Calculated properties

compound, symmetry, case, method, remark, result
ScTi2PtN, "I4/mcm, No. 140", "neutral vacancy on the Pt sublattice, cell size N_atoms = 30", MS-B86bl, -, density of states within about 0.4 eV of the Fermi energy 0.579 states/eV per atom
IrMoO5, "Amm2, No. 38", "Nb substitutional on Mo, 1 out of 4", r²SCAN, "doubtful: the average over energy may be far from the value at the Fermi level itself, and can even change the other way", density of states within about 0.4 eV of the Fermi energy 0.255 states/eV per atom
Ti2Pt9Ge, "P4/mmm, No. 123", "Ni substitutional on Pt (site 1 of 4), 1 out of 18", r2SCAN+rVV10, -, density of states within about 0.4 eV of the Fermi energy 0.511 states/eV per atom
La3Zn8In3, "C2/m, No. 12", "Mg substitutional on In (8-fold site), 1 out of 6", PBEsol, -, density of states within about 0.4 eV of the Fermi energy 0.529 states/eV per atom
Pd2SnSe3, "P-3, No. 147", "neutral Pd self-interstitial, cell size N_atoms = 36", LDA, -, density of states within about 0.4 eV of the Fermi energy 0.507 states/eV per atom
ordered FeGa0.5Al0.5, "P4/mmm, No. 123", "neutral vacancy on the Al sublattice, cell size N_atoms = 32", PBEsol, -, density of states within about 0.4 eV of the Fermi energy 0.967 states/eV per atom; spin polarization near the Fermi level -35.97 %; maximum spin magnetic moment on a single atom 1.739 μ_B
Ag6Au2Al, Immm, -, PBEsol+D3(BJ), -, density of states within about 0.4 eV of the Fermi energy 0.281 states/eV per atom
SnSi3CGe3, "Pmm2, No. 25", "Al substitutional on Si (next to 2 C), with 8.33% aluminum", r²SCAN, -, density of states within about 0.4 eV of the Fermi energy 0.115 states/eV per atom
Heusler TiCu2Al, -, "Ga substitutional on Ti, 1 out of 8", HSE06, -, density of states within about 0.4 eV of the Fermi energy 0.303 states/eV per atom
Ti2SbS, "R3m, No. 160", "As substitutional on Sb, 1 out of 16", r2SCAN+SOC, -, density of states within about 0.4 eV of the Fermi energy 0.678 states/eV per atom
Zr3PdCu2Al3, "P-62m, No. 189", "Au substitutional on Cu, 1 out of 12", optPBE-vdW, -, density of states within about 0.4 eV of the Fermi energy 0.578 states/eV per atom
ordered IrGa0.2Al0.8, "P4/mmm, No. 123", "neutral vacancy on the Ir sublattice (site 1 of 3), cell size N_atoms = 40", HSE06, -, density of states within about 0.4 eV of the Fermi energy 0.148 states/eV per atom
LaPtAs, "P6_3/mmc, No. 194", "neutral vacancy on the Pt sublattice, cell size N_atoms = 24", HSE06, -, density of states within about 0.4 eV of the Fermi energy 0.241 states/eV per atom
Cd3SnPb2As3Sb3, Cm, -, LDA, -, density of states within about 0.4 eV of the Fermi energy 0.161 states/eV per atom; alloy formation enthalpy from the R3m parent compounds CdSnAsSb and CdPbAsSb -0.704 meV per atom
Cu2O3, Cmmm, "neutral Cu vacancy (site 2 of 3), 30-atom cell", GAM, -, density of states within about 0.4 eV of the Fermi energy 0.595 states/eV per atom; spin polarization near the Fermi level -2.94 %; total spin magnetic moment of the cell 8.051 μ_B; maximum spin magnetic moment on a single atom 0.625 μ_B
Nb4O5, "P4_2/nmc, No. 137", "Se substitutional on O (site 1 of 2), 1 out of 20", r²SCAN, -, density of states within about 0.4 eV of the Fermi energy 0.307 states/eV per atom
IrPd3As8, R-3, "Si substituting for As (next to 1 As and 3 Pd), 1 in 16", HISS, -, density of states within about 0.4 eV of the Fermi energy 0.271 states/eV per atom
MgGa5, C2/m, "neutral Mg-on-Ga antisite (site 1 of 3), 36-atom cell", PBEsol, -, density of states within about 0.4 eV of the Fermi energy 0.365 states/eV per atom
VWMoPd, I4mm, -, r2SCAN+SOC, "doubtful: the average over energy may be far from the value at the Fermi level itself, and can even change the other way", density of states within about 0.4 eV of the Fermi energy 0.669 states/eV per atom
rubidium cobalt trichloride, "P6_3/mmc, No. 194", "Bi substitutional on Co, 1 out of 6", PBEsol+U, -, density of states within about 0.4 eV of the Fermi energy 0.278 states/eV per atom; spin polarization near the Fermi level -99.80 %; total spin magnetic moment of the cell 14 μ_B; maximum spin magnetic moment on a single atom 2.630 μ_B
Fe7GaN2, "Fm-3m, No. 225", -, r²SCAN, -, density of states within about 0.4 eV of the Fermi energy 0.681 states/eV per atom; spin polarization near the Fermi level -68.55 %; maximum spin magnetic moment on a single atom 3.146 μ_B
Ca2La3Sn3, "P6_3/mcm, No. 193", "neutral H interstitial, cell size N_atoms = 32", optPBE-vdW, -, density of states within about 0.4 eV of the Fermi energy 0.490 states/eV per atom
B20 nickel monosilicide, "P2_13, No. 198", -, r2SCAN+rVV10, -, density of states within about 0.4 eV of the Fermi energy 0.326 states/eV per atom
La2RhPt3Si4, P-4m2, -, r²SCAN, "doubtful: the average over energy may be far from the value at the Fermi level itself, and can even change the other way", density of states within about 0.4 eV of the Fermi energy 0.486 states/eV per atom